Calculated properties

CoCp(CO)2 adsorbed on bare rutile TiO2(110) (associative (non-dissociative) adsorption at 0.87 nm⁻²) was studied in ωB97M-V//r2SCAN+rVV10 (remark: not checked against measurements; depends on the slab's thickness), where its adsorption energy (negative if bound) equals -1.10 eV.